Computed values

At the r²SCAN+SOC level, an Ag-on-Ir substitution (14-fold site) in Al4NiIr2Ru (P4mm) (sublattice concentration 1/8) shows a density of states N(E) averaged over approximately E_F ± 0.4 eV of 0.286 states/eV per atom.

At the WC level, Ga2S2Te (I41md) shows a heat of formation of -0.6 eV/atom.

At the optB88-vdW level, the (11-20) surface of SrMg2Pt (R3m) (6.9 Å film) shows a computed E_g of 0.0 eV.

At the GGA-PBEsol level, the (100) surface of TiCoSn (Pnma) (12.4 Å film) shows a workfunction of 4.1 eV.

At the DFT-LDA level, a Ge-on-In substitution (site 1 of 2) in AlGaInSb3 (P3m1) (sublattice concentration 1/6) (remark: doubtful: it includes the strain energy of another functional's geometry) shows a ΔE_sub of 0.8 eV.

At the r²SCAN+D3(BJ) level, Sb substituting for Se (site 1 of 4) in TaW3S4Se4 (Cm) (12.5% Sb) shows a density of states N(E) averaged over approximately E_F ± 0.4 eV of 0.254 states/eV per atom.

At the SevenNet-l3i5 (machine-learned potential) level, GaAlAg6Mg8 (I4/mmm) shows an elastic-constant Debye temperature T_D of 186.2 K.

According to PET-OMat-S+D3(BJ) (machine-learned potential), a neutral Ga vacancy defect in Ga2Na2SSe3 (C2) (48-atom cell, μ_i = μ_i(pure element)) has a formation energy of 3.2 eV.

According to HSE06+D3(BJ), a P-on-Se substitution (site 3 of 3) in Sn2Hf3S7Se3 (P3m1) (sublattice concentration 1/9) (remark: doubtful: the k-mesh, or the interpolation on it, may be too coarse) has a total magnetization of the cell of 0.000 Bohr magnetons and a maximum site-projected spin moment of 0.000 Bohr magnetons.

According to HSE, ZnKSb (11-20) (P63/mmc) (d_slab = 9.0 Å) has a conduction band minimum below the vacuum level of 2.5 eV.

According to optB88-vdW, Al8Mn5 (R3m) has a density of states N(E) averaged over approximately E_F ± 0.4 eV of 0.695 states/eV per atom, a spin polarisation near the Fermi level of -9.26 % and a maximum site-projected spin moment of 0.804 Bohr magnetons.

According to EAM (force field), NiMo4Ta5 (P4/mmm) has a G_VRH of 78.63 GPa, a VRH Young's modulus of 208.8 GPa, a C11 of 283.9 GPa, a C12 of 162.5 GPa, a C13 of 159.8 GPa and a C33 of 284.4 GPa.